Calculated properties

Calculations on the reaction N-H* + SiHMe(OEt)2 → N-SiHMe(OEt)* + EtOH (first ligand exchange) on β-Si3N4(0001) with 6.0 NH2 and 6.0 NH per nm² (1.50 nm² cell) with r2SCAN+rVV10 (remark: charges from the smooth valence density) yield a Bader charge of the reacting N atom at the transition state of -1.91 e, a Bader charge of the reacting H atom at the transition state of 0.57 e, a Bader charge of the reacting Si atom at the transition state of 2.92 e and a Bader charge of the reacting O atom at the transition state of -1.25 e. With r2SCAN+rVV10, we obtain for the etch step *GaF + HF(g) → *GaF-F + H (on 1 N) (HF splitting its H-F bond) on F/H-terminated GaN(10-10) (one F per surface Ga, one H per surface N) (simulation cell of 0.99 nm²) (remark: the saddle covers only a later part of the step; charges from the smooth valence density) a Bader charge of the reacting N atom at the transition state of -1.65 e, a Bader charge of the reacting Ga atom at the transition state of 1.81 e, a Bader charge of the reacting F atom at the transition state of -0.73 e and a Bader charge of the reacting H atom at the transition state of 0.62 e. With r2SCAN+rVV10, we obtain for the reaction GaH(g) + H* → GaH2* (insertion in a surface bond) at a surface N atom on InN(000-1) surface with hydrogen adatoms (75% H coverage of the top-layer atoms, lateral cell area 1.30 nm²) a Bader charge of the reacting N atom at the transition state of -1.41 e, a Bader charge of the reacting H atom at the transition state of -0.03 e and a Bader charge of the reacting Ga atom at the transition state of 0.89 e.